Computed values

[r²SCAN with semicore states] amorphous phase of In-Ga-Zn-O with 5:1:3 cation stoichiometry, O atom (bonded to 3 In and 1 Zn at 2.00 to 2.27 Å), quenched structure 6, no defects (remark: such values missed their lab check; a learned potential made the glass): quadrupole coupling C_Q of ¹⁷O = -2.15 MHz
[r2SCAN meta-GGA] InGaZnO4 in a low-density amorphous state at 5.24 g/cm³, O atom (bonded to 2 In and 1 Ga; 3.81 Å from the defect) at an O vacancy with one H 2.3 Å away (charge +1; as H on metal; the missing O was bonded to 1 In, 1 Ga and 1 Zn; the metals nearest to the vacant site are In at 2.1 Å, Zn at 2.4 Å, Ga at 3.3 Å, In at 3.5 Å and Zn at 3.7 Å) (remark: such values missed their lab check; a learned potential made the glass; includes a lasting rearrangement of the glass): quadrupole coupling C_Q of ¹⁷O = 4.45 MHz, field-gradient asymmetry η = 0.87
[HSE06 on r²SCAN geometries] amorphous In-Zn oxide (In:Zn = 1:1), O atom (bonded to 1 In and 3 Zn; 3.82 Å from the defect) at an O vacancy holding one H (charge -1; as H on metal; the missing O was bonded to 1 In and 3 Zn; nearest metals Zn at 2.2 Å, Zn at 2.2 Å, Zn at 2.2 Å, In at 2.3 Å and Zn at 2.7 Å) (remark: such values missed their lab check; a learned potential made the glass; it may ionize in a larger cell; metals trap two of the electrons, and in HSE06 such forms are almost never as stable as charge +1): quadrupole coupling C_Q of ¹⁷O = -0.67 MHz
[LAK on r²SCAN geometries] amorphous In-Ga-Zn oxide (In:Ga:Zn = 2:1:2), O atom (neighbours Ga at 1.85 Å (which has 4 O), Zn at 2.04 Å (3 O), In at 2.18 Å (5 O), Zn at 2.43 Å (5 O); 3.59 Å from the defect) at an O vacancy with one H 3.5 Å away (charge -1; as H on metal; the missing O was bonded to 2 In and 1 Zn; the metals nearest to the vacant site are In at 1.6 Å, Zn at 1.7 Å, Zn at 1.8 Å, In at 3.6 Å and Zn at 4.0 Å) (remark: such values missed their lab check; a learned potential made the glass; metals trap two of the electrons, and in HSE06 such forms are almost never as stable as charge +1): quadrupole coupling C_Q of ¹⁷O = 3.47 MHz, field-gradient asymmetry η = 0.81
[LAK on r²SCAN geometries] amorphous phase of In-Ga-Zn-O with 2:3:1 cation stoichiometry, O atom (bonded to 1 In and 2 Ga at 1.83 to 2.04 Å), quenched structure 6, no defects (remark: such values missed their lab check; a learned potential made the glass): quadrupole coupling C_Q of ¹⁷O = 4.18 MHz
[LAK on r²SCAN geometries] amorphous phase of In-Ga-Zn-O with 2:1:3 cation stoichiometry, O atom (bonded to 1 In, 1 Ga and 2 Zn at 1.87 to 2.34 Å), quenched structure 7, no defects (remark: such values missed their lab check; a learned potential made the glass): quadrupole coupling C_Q of ¹⁷O = -1.27 MHz
[r2SCAN meta-GGA] amorphous In-Zn-O with In:Zn = 5:1, O atom (bonded to 3 In and 1 Zn; 3.27 Å from the defect) at interstitial H (charge +1; as a hydroxyl; nearest metals In at 2.5 Å, In at 2.6 Å, In at 2.7 Å, In at 2.8 Å and In at 3.2 Å) (remark: such values missed their lab check; a learned potential made the glass): quadrupole coupling C_Q of ¹⁷O = 1.38 MHz, field-gradient asymmetry η = 0.70
[r²SCAN with semicore states] amorphous In-Ga-O with In:Ga = 2:1, O atom (bonded to 1 In and 2 Ga at 1.84 to 2.13 Å), quenched structure 5, no defects (remark: such values missed their lab check; a learned potential made the glass): quadrupole coupling C_Q of ¹⁷O = 5.80 MHz
[HSE06 on r²SCAN geometries] amorphous phase of In-Ga-Zn-O with 4:1:1 cation stoichiometry, O atom (of a hydroxyl; neighbours In at 2.15 Å (which has 6 O), In at 2.16 Å (5 O); H at 0.978 Å; 0.98 Å from the defect) at interstitial H (charge -1; as a hydroxyl; nearest metals In at 2.6 Å, In at 2.7 Å, In at 2.8 Å, Zn at 3.2 Å and In at 3.2 Å) (remark: such values missed their lab check; a learned potential made the glass; it may ionize in a larger cell; metals trap two of the electrons, and in HSE06 such forms are almost never as stable as charge +1): quadrupole coupling C_Q of ¹⁷O = -6.23 MHz, field-gradient asymmetry η = 0.78
[LAK on r²SCAN geometries] amorphous phase of In-Ga-Zn-O with 1:4:1 cation stoichiometry, O atom (bonded to 1 In, 1 Ga and 1 Zn; 2.62 Å from the defect) at interstitial H (charge -1; as H on metal; nearest metals Ga at 1.6 Å, Zn at 1.8 Å, Ga at 2.8 Å, Ga at 2.9 Å and Ga at 3.0 Å) (remark: such values missed their lab check; a learned potential made the glass; usually not the lowest form at this charge): quadrupole coupling C_Q of ¹⁷O = 4.87 MHz
[r2SCAN meta-GGA] amorphous In-Ga-O with In:Ga = 1:5, O atom (bonded to 1 In and 3 Ga; 3.84 Å from the defect) at an O vacancy (charge +2; the missing O was bonded to 3 Ga; nearest metals Ga at 2.1 Å, Ga at 2.5 Å, Ga at 2.8 Å, Ga at 3.1 Å and Ga at 3.2 Å) (remark: such values missed their lab check; a learned potential made the glass): quadrupole coupling C_Q of ¹⁷O = 1.63 MHz, field-gradient asymmetry η = 0.88
[LAK on r²SCAN geometries] In2O3 in the amorphous state, O atom (bonded to 4 In at 2.12 to 2.29 Å), quenched structure 6, no defects (remark: such values missed their lab check; a learned potential made the glass; the sign means little, as η is near 1): quadrupole coupling C_Q of ¹⁷O = 1.72 MHz
[HSE06 on r²SCAN geometries] Ga2O3 in the amorphous state, O atom (bonded to 3 Ga; 3.63 Å from the defect) at interstitial H (charge -1; as a hydroxyl; nearest metals Ga at 2.4 Å, Ga at 2.5 Å, Ga at 2.6 Å, Ga at 2.6 Å and Ga at 2.9 Å) (remark: such values missed their lab check; a learned potential made the glass; metals trap two of the electrons; includes a lasting rearrangement of the glass): quadrupole coupling C_Q of ¹⁷O = 6.11 MHz
[LAK on r²SCAN geometries] amorphous Ga-Zn-O with Ga:Zn = 1:1, O atom (bonded to 2 Ga and 1 Zn at 1.83 to 2.03 Å) (the lower in coupling of 2 such), quenched structure 6, no defects (remark: such values missed their lab check; a learned potential made the glass; the sign means little, as η is near 1): quadrupole coupling C_Q of ¹⁷O = 4.29 MHz
[r2SCAN meta-GGA] amorphous Ga-Zn-O with Ga:Zn = 1:5, O atom (bonded to 1 Ga and 3 Zn; 3.57 Å from the defect) at an O vacancy holding one H (charge -1; as H on metal; the missing O was bonded to 2 Ga and 1 Zn; nearest metals Ga at 1.6 Å, Zn at 2.0 Å, Ga at 2.9 Å, Zn at 3.0 Å and Zn at 3.3 Å) (remark: such values missed their lab check; a learned potential made the glass; metals trap two of the electrons, and in HSE06 such forms are almost never as stable as charge +1): quadrupole coupling C_Q of ¹⁷O = -2.79 MHz, field-gradient asymmetry η = 0.60
[r²SCAN with semicore states] amorphous Ga-Zn-O with Ga:Zn = 2:1, O atom (bonded to 2 Ga and 1 Zn at 1.82 to 1.96 Å), quenched structure 6, no defects (remark: such values missed their lab check; a learned potential made the glass): quadrupole coupling C_Q of ¹⁷O = 5.91 MHz
[LAK on r²SCAN geometries] amorphous phase of In-Ga-Zn-O with 1:1:2 cation stoichiometry, O atom (bonded to 3 In and 1 Zn; 3.97 Å from the defect) at interstitial H (charge -1; as H on metal; nearest metals Ga at 1.7 Å, In at 1.9 Å, Zn at 2.8 Å, Zn at 2.9 Å and Zn at 3.2 Å) (remark: such values missed their lab check; a learned potential made the glass; usually not the lowest form at this charge): quadrupole coupling C_Q of ¹⁷O = -1.79 MHz
[LAK on r²SCAN geometries] amorphous phase of In-Ga-Zn-O with 1:2:1 cation stoichiometry, O atom (bonded to 1 In, 1 Ga and 2 Zn; 3.60 Å from the defect) at an O vacancy with one H 2.3 Å away (charge -1; as H on metal; the missing O was bonded to 1 In, 2 Ga and 1 Zn; the metals nearest to the vacant site are Ga at 1.6 Å, In at 1.7 Å, Ga at 2.5 Å, Zn at 2.6 Å and In at 3.7 Å) (remark: such values missed their lab check; a learned potential made the glass; metals trap two of the electrons, and in HSE06 such forms are almost never as stable as charge +1): quadrupole coupling C_Q of ¹⁷O = 1.42 MHz
[r2SCAN meta-GGA] amorphous Ga-Zn-O with Ga:Zn = 5:1, O atom (bonded to 3 Ga; 3.43 Å from the defect) at an O vacancy with one H 2.9 Å away (charge -1; as H on metal; the missing O was bonded to 3 Ga; the metals nearest to the vacant site are Ga at 1.6 Å, Ga at 1.6 Å, Ga at 2.1 Å, Ga at 3.4 Å and Ga at 3.4 Å) (remark: such values missed their lab check; a learned potential made the glass; metals trap two of the electrons): quadrupole coupling C_Q of ¹⁷O = 5.93 MHz, field-gradient asymmetry η = 0.46
[r2SCAN meta-GGA] amorphous In-Zn-O with In:Zn = 1:2, O atom (bonded to 3 Zn; 2.53 Å from the defect) at an O vacancy holding one H (charge -1; as H on metal; the missing O was bonded to 3 Zn; nearest metals Zn at 1.7 Å, Zn at 1.7 Å, Zn at 2.8 Å, Zn at 3.1 Å and In at 3.1 Å) (remark: such values missed their lab check; a learned potential made the glass; it may ionize in a larger cell; metals trap two of the electrons, and in HSE06 such forms are almost never as stable as charge +1; includes a lasting rearrangement of the glass): quadrupole coupling C_Q of ¹⁷O = 5.25 MHz, field-gradient asymmetry η = 0.57
[r²SCAN with semicore states] amorphous phase of In-Ga-Zn-O with 3:2:1 cation stoichiometry, O atom (bonded to 3 In and 1 Ga at 1.96 to 2.32 Å), quenched structure 4, no defects (remark: such values missed their lab check; a learned potential made the glass): quadrupole coupling C_Q of ¹⁷O = 2.24 MHz
[r2SCAN meta-GGA] amorphous phase of In-Ga-Zn-O with 3:1:1 cation stoichiometry, O atom (bonded to 2 In and 2 Zn; to 2 In and 1 Zn without the defect; 2.68 Å from the defect) at an O vacancy (charge +2; the missing O was bonded to 2 In and 2 Zn; nearest metals Zn at 2.1 Å, In at 2.2 Å, In at 2.4 Å, Zn at 3.1 Å and In at 3.8 Å) (remark: such values missed their lab check; a learned potential made the glass): quadrupole coupling C_Q of ¹⁷O = -1.43 MHz, field-gradient asymmetry η = 0.85
[HSE06 on r²SCAN geometries] amorphous phase of In-Ga-Zn-O with 1:3:6 cation stoichiometry, O atom (neighbours Zn at 1.95 Å (which has 4 O), Zn at 1.96 Å (4 O), Zn at 2.01 Å (4 O), Zn at 2.11 Å (4 O); 2.0 Å from the defect) at an O vacancy (charge +2; the missing O was bonded to 1 Ga and 3 Zn; nearest metals Zn at 2.0 Å, Zn at 2.1 Å, Zn at 2.1 Å, Ga at 2.5 Å and Zn at 3.2 Å) (remark: such values missed their lab check; a learned potential made the glass): quadrupole coupling C_Q of ¹⁷O = 1.80 MHz, field-gradient asymmetry η = 0.41
[LAK on r²SCAN geometries] amorphous In-Zn oxide (In:Zn = 1:5), O atom (bonded to 4 Zn; 3.07 Å from the defect) at an O vacancy (charge 0; the missing O was bonded to 4 Zn; nearest metals Zn at 1.6 Å, Zn at 1.7 Å, Zn at 1.8 Å, Zn at 2.5 Å and In at 3.0 Å) (remark: such values missed their lab check; a learned potential made the glass; it may ionize in a larger cell): quadrupole coupling C_Q of ¹⁷O = 3.77 MHz